First-principles data

binary-encounter-Bethe (BEB) theory on Hartree-Fock orbitals with an ωB97M-V threshold gives gaseous CClBrI2 (name: bromochlorodiiodomethane) (remark: not checked against measurements) a Maxwell-averaged electron ionisation rate coefficient ⟨σv⟩ at Te = 2 eV of 7.2e-16 m³/s, a Maxwell-averaged electron ionisation rate coefficient ⟨σv⟩ at Te = 3 eV of 5.5e-15 m³/s, a Maxwell-averaged electron ionisation rate coefficient ⟨σv⟩ at Te = 5 eV of 3.3e-14 m³/s and a Maxwell-averaged electron ionisation rate coefficient ⟨σv⟩ at Te = 10 eV of 1.5e-13 m³/s.
r2SCAN ΔSCF on r2SCAN+rVV10 geometries predicts that a Hf atom (bonded to 3 N and 5 C, and to N of the surface) of intact adsorbed HfCp(NMe2)3 on bare TiN (100) substrate (θ = 0.86 nm⁻²) (remark: its lab check passed, but had no case like this; its calibration, in a metal, may not carry over; less sure for a transition metal in a compound) has a Hf 4f7/2 BE (vs. EF, one-point calibration to experiment) of 16.46 eV.
LC-ωPBE-D3(BJ)/SMD//B3LYP-D4 with no outer waters and a literature proton hydration energy gives the aqueous-phase reaction C₅H₉NO₂ = C₅H₈NO₂⁻ + H⁺ (ligand, in any protonation state: L-prolinate) (remark: the same calculation in ωB97M-V/SMD missed its lab check; the method's mean absolute error on like measurements is 3.8 log units) a −log₁₀ Ka (T = 25 °C) of 14.2.
r2SCAN on r2SCAN+rVV10 geometries predicts that a Ta atom (in C10H31N5Ta; bonded to 5 N, and to O of the surface) of reacted Ta(NMe2)5 (turned into C10H31N5Ta (with H from the slab, on Hf and O)) on hydroxylated monoclinic HfO2(-111), with 2.3 terminal OH and 2.3 bridging OH per nm² (coverage 0.76 per nm²) (remark: other products may be lower) has a Ta Bader charge (ground state) of 2.68 e, a net Bader charge of the core-ionized tantalum atom, core-hole charge included of 2.41 e and an adsorbate's uptake of Bader electrons in response to core ionisation (overstates the charge transfer) of 0.27.
PBEsol ΔSCF on r2SCAN geometries predicts that a complex of substitutional C on the S site and a W vacancy defect in tungstenite (tungsten disulphide) (P6₃/mmc) (2H polytype, at the measured lattice, charge 0, atom: W with 5 S at 2.26 to 2.39 Å, 2.5 Å from the defect) (remark: such values missed their lab check, which had only other elements) has an EB(W 4f) − EB(W 4f, perfect crystal) of -0.40 eV.
PBEsol on HSE06 geometries gives an Al vacancy defect in alpha-aluminum oxide (R3̄c) (charge +1, spin 1, about C1 symmetry, nucleus: O with 3 Al at 1.87 to 1.93 Å, with the most spin, mean of 2 alike) (remark: the state is in doubt) a Fermi contact hyperfine coupling a_iso of ¹⁷O of -13.4 MHz, a uniaxial hyperfine constant b of the oxygen-17 nucleus (A∥ = a + 2b) of -45.3 MHz, a ¹⁷O NQCC of -8.64 MHz and a net spin within the atom's Voronoi cell of 0.585 electrons.
harmonic transition-state theory on optB88-vdW//rev-vdW-DF2 predicts that CCHCCHC* dissociation into CCHC* and CHC* on Ru(0001) (remark: the same calculation in rev-vdW-DF2 missed its lab check on barriers) has a log10(k1/s⁻¹), forward step, T = 200 °C of 1.4, a log10(k1/s⁻¹), forward step, T = 300 °C of 3.5, a log10(k1/s⁻¹), forward step, T = 400 °C of 5.0 and a log10 of the site-normalized backward rate constant in s⁻¹ at unit coverages, 300 °C of 4.2.
rev-vdW-DF2 on r2SCAN+rVV10 geometries gives one Cs atom on defect-free freestanding single-layer 1H-MoSe₂ (remark: the same calculation in r2SCAN+rVV10 missed its lab check) a maximum binding energy over all sites, relative to the free atom (positive = bound) of 1.47 eV and a ΔETS for atom permeation, referenced to the gas-phase atom of 8.73 eV.
r2SCAN predicts that an O atom (bonded to 1 In and 2 Zn; 3.01 Å from the defect) at interstitial H (charge -1; as H on metal; nearest metals Zn at 1.6 Å, In at 2.0 Å, Zn at 3.2 Å, Zn at 3.3 Å and In at 3.7 Å) in amorphous InGaZnO4 of low density (5.53 g/cm³) (remark: not checked against measurements; a learned potential made the glass; usually not the lowest form at this charge; without the cell's charged background, about 0.2 eV higher per unit of positive charge; with the core hole its sign may differ) has a ΔEB(O 1s, initial state) with respect to the pristine-film O average of -0.50 eV and a ΔEB(O 1s, initial state) with respect to the same site in the defect-free cell of -0.20 eV.
r2SCAN+rVV10 predicts that the polar Pca2₁ phase of HfO₂ with 6.25 cat.% Er and compensating vacancies on 1.56% of O sites (film orientation (001), 0% biaxial strain, Hf₃₀Er₂O₆₃ simulation cell, one quasi-random structure) has an effective coordination of Er atoms of 6.4, a mean bond distance of Er to its bonded neighbours of 2.245 Å, an effective coordination of Hf atoms of 6.7, a mean bond distance of Hf to its bonded neighbours of 2.129 Å, an effective coordination of O atoms of 3.4 and a mean bond distance of O to its bonded neighbours of 2.133 Å.
LC-ωPBE-D3(BJ)/SMD//B3LYP-D4 with no outer waters gives [Fe(H₂O)₆]³⁺(aq) + C₆H₄NO₂⁻(aq) ⇌ [Fe(C₆H₄NO₂)(H₂O)₄]²⁺(aq) + 2 H₂O (ligand, in any protonation state: picolinate) (remark: the same calculation in ωB97M-V/SMD missed its lab check; the method's mean absolute error on like measurements is 8.8 log units) a log10 of the stability constant at 25 °C of 21.6.
HSE06 gives substitutional S on the Se site in orthorhombic GeAsSe (Pnna) a distance between S and its nearest neighbor Ge in the 0 charge state of 2.23 Å and a S displacement from the ideal lattice site, charge state 0 of 0.15 Å.